When cubic GdPtHgCd (F-43m) is calculated with PBEsol+U, the density of states within about 0.2 eV of the Fermi level is 0.546 states/eV per atom, the mean Fermi velocity is 7.147 10⁵ m/s, the spin polarisation near the Fermi level is 5.68 % and the largest spin moment on one atom is 7.086 μB.
We ran DFT (LDA) on trigonal Ti2HfCN2 (P3m1) ((0001)-plane biaxial strain: +2%) and found that its density of states within about 0.2 eV of the Fermi level is 0.343 states/eV per atom, its energy relative to the unstrained cell is 13.38 meV/atom and its mean in-plane stress, positive in tension is 10.57 GPa.
We ran TPSS on γ-TiH (P42/mmc) and found that its density of states within about 0.2 eV of the Fermi level is 0.557 states/eV per atom and its mean Fermi velocity is 2.596 10⁵ m/s.
When tetragonal Ba2TiTaO6 (P4/mmm) (same cell size and shape as Pb2TiTaO6) is calculated with SCAN, the density of states within about 0.2 eV of the Fermi level is 0.208 states/eV per atom.
We ran DFT (LDA) on tetragonal PbCuO2 (P4/mmm) and found that its density of states within about 0.2 eV of the Fermi level is 0.341 states/eV per atom and its mean Fermi velocity is 4.679 10⁵ m/s.
When B2 MgEr is calculated with DFT-r2SCAN, the density of states within about 0.2 eV of the Fermi level is 2.414 states/eV per atom, the mean Fermi velocity is 1.499 10⁵ m/s, the spin polarisation near the Fermi level is -56.23 % and the largest spin moment on one atom is 2.782 μB.
When rhombohedral BVCSi (R3m) (same cell size and shape as BVCGe) is calculated with r2SCAN+rVV10 (remark: doubtful: the average over energy may be far from the value at the Fermi level itself, and can even change the other way), the density of states within about 0.2 eV of the Fermi level is 0.523 states/eV per atom.
We ran rev-vdW-DF2 on WTaSeTe3 (P3m1) and found that its density of states within about 0.2 eV of the Fermi level is 0.538 states/eV per atom.